Compound, Space group, Method, Result
LaYPd2, No. 11, r²SCAN, Im ε_inter at ħω = 3 eV 12; Im ε_inter at ħω = 5 eV 7.4
C8H22I4N2Pb, No. 14, HSE06, calculated minimum direct band gap 2.83 eV; calculated band gap in the presence of spin-orbit coupling 2.04 eV; calculated lowest direct bandgap including spin-orbit interaction 2.04 eV
CaCu6Al6, No. 71, r²SCAN, elastic constant C44 62.5 GPa; elastic constant C55 75.9 GPa; elastic constant C66 70.7 GPa
RbNaHgF6, No. 149, HSE06, calculated minimum direct band gap 3.43 eV; calculated band gap in the presence of spin-orbit coupling 2.51 eV